compound & space group & case & method & remark & result & measured \\
\hline
monoclinic Y$_2$Al$_3$Si$_2$(001) & #12 & slab thickness = 19.3 Å & WC & - & electronic density of states near the Fermi level (within about 0.2 eV) 0.427 states/eV per atom & - \\
Ga3AlAs3Sb & R3m & (11-20) surface, 6.1 Å film & r²SCAN & - & conduction band minimum below the vacuum level 4.78 eV & - \\
NiCu & P63/mmc & neutral Ni vacancy, 36-atom cell & GGA-PBEsol & doubtful & electronic density of states near the Fermi level (within about 0.4 eV) 1.144 states/eV per atom; M$_{tot}$ per cell 3.456 μB & - \\
orthorhombic La$_2$CuAuIn$_6$ & #38 & - & GGA-PBEsol & - & average distance between Au and its 5 nearest neighbours 2.700 Å & - \\
orthorhombic BeSiN2 & Pna21 & (010) surface, 14.4 Å film & HSE12s & - & ionization potential (IP) 7.32 eV & - \\
cubic TiRhCuAl & #216 & Ga$_\text{Al}$ defect, 1 of 8 replaced & SevenNet-0 (machine-learned potential) & - & ΔE$_{sub}$ 0.40 eV & - \\
orthorhombic phosphorus & #38 & neutral Vac$_\text{P}$ defect (site 1 of 4), pure-element reservoirs, 24-atom supercell & HSE06+D3(BJ) & doubtful: it includes the strain energy of another functional's geometry & formation enthalpy 1.22 eV & - \\
MgMoSe4 & P2/c & - & HSE & - & calculated bandgap 0.00 eV & - \\
MgZr2N & R3m & (11-20) surface, 4.9 Å film & r²SCAN & - & calculated bandgap 0.00 eV & - \\
ruthenium & - & Hf$_\text{Ru}$ defect, 1 of 36 replaced & GGA-PBEsol & - & ΔE$_{sub}$ -0.36 eV & - \\
Zn4SSeTe2 & Pmm2 & - & HSE & - & calculated widest gap in the density of states around E$_F$ 1.873 eV; calculated gap between the highest occupied and lowest unoccupied levels 1.873 eV & - \\
orthorhombic La$_4$GeP$_2$(110) & #63 & slab thickness = 8.1 Å & LDA & - & electron work function 2.59 eV & - \\
Na3BrI2 & Immm & (001) surface, 13.3 Å film & HSE & - & conduction band minimum below the vacuum level 2.30 eV & - \\
trigonal Ba$_3$Zr$_2$TaO$_9$ & #164 & Y$_\text{Zr}$ defect, 1 of 4 replaced & r²SCAN & - & lattice parameter along the a axis 5.932 Å; unit-cell edge length c 7.273 Å; average distance from the dopant site to its 6 nearest neighbors 2.223 Å; relative change in volume per atom 2.030 % & - \\
monoclinic KIBr$_6$ & #12 & Ba$_\text{K}$ defect, 1 of 4 replaced & HSE & doubtful: the run may have ended in a false, metastable or unconverged electronic or spin state & ΔE$_{sub}$ -1.81 eV & - \\
tetragonal Fe$_4$Ni$_5$(100) & #139 & slab thickness = 15.0 Å & HISS & doubtful: it includes the strain energy of another functional's geometry & γ$_{surf}$ 1.72 J m⁻² & - \\
ScCo & Pm-3m & Ir substituting for Co, 1 in 16 & GGA-PBEsol & doubtful & ΔE$_{sub}$ -1.32 eV & - \\
tetragonal RuCuAl$_4$(101) & #123 & slab thickness = 6.7 Å & LDA & doubtful: the k-mesh, or the interpolation on it, may be too coarse & electronic density of states near the Fermi level (within about 0.2 eV) 0.505 states/eV per atom & - \\
monoclinic TaPt$_2$S$_2$Se$_4$ & #8 & - & r²SCAN+D3(BJ) & - & volume per atom 20.7 Å³/atom & - \\
WFe5Al4 & P4/mmm & (101) surface, 8.5 Å film & r²SCAN & doubtful: the cell isn't fully relaxed & total magnetic moment per atom 0.70 μB per atom & - \\
2H-ScCuO$_2$ & - & Ir$_\text{Cu}$ defect, 1 of 8 replaced & HSE & doubtful & calculated widest gap in the density of states around E$_F$ 1.530 eV & undoped ScCuO2 (phase not stated): optical gap 3.3 eV \\
cubic WRuGe$_2$ & #225 & - & r²SCAN & - & volume per atom 14.4 Å³/atom & - \\
NdBr3 & Cmcm & sheet, 1 layer & rVV10 & - & conduction band minimum below the vacuum level 6.13 eV & - \\
Ba2VN3 & Cmcm & neutral N vacancy (5-fold site), 36-atom cell & HSE & - & calculated widest gap in the density of states around E$_F$ 0.483 eV; calculated gap between the highest occupied and lowest unoccupied levels 0.355 eV; M$_{tot}$ per cell 1 μB; largest atomic spin magnetic moment 0.274 μB & - \\
monoclinic MnCoO$_4$ & #12 & 2D sheet, 3-layer & rVV10 & doubtful & cleaving energy 0.49 J m⁻² & - \\
tetragonal MgZn$_2$Se$_3$ & #119 & - & LDA & - & m$_h$* (harmonic average over directions) 0.281 m₀ & - \\
tetragonal RaBe$_2$P$_2$ & #139 & - & BEEF-vdW & doubtful: it includes the strain energy of another functional's geometry & enthalpy of formation -0.66 eV/atom & - \\
monoclinic Mg$_2$AgInS$_4$(010) & #8 & slab thickness = 10.1 Å & GGA-PBEsol & - & conduction band minimum below the vacuum level 4.30 eV & - \\
trigonal Ti$_3$FeAl$_3$Si$_2$ & #157 & neutral Fe$_\text{Ti}$ defect, supercell size: 27 atoms & r²SCAN & - & spin polarisation in the vicinity of the Fermi level -14.55 %; largest atomic spin magnetic moment 2.747 μB & - \\
rhombohedral potassium dichloroiodate & #166 & neutral I$_\text{i}$ defect, supercell size: 28 atoms & TASK & - & M$_{tot}$ per cell 1 μB; largest atomic spin magnetic moment 0.422 μB & - \\
Co3PdNi & Cmcm & (010) surface, 11.2 Å film & MS-B86bl & - & total magnetic moment per atom 1.30 μB per atom & - \\
monoclinic Ba$_3$Sr$_2$CaPd$_3$Ag$_3$ & #5 & - & PET-OMat-S (machine-learned potential) & - & bulk modulus B 29 GPa & - \\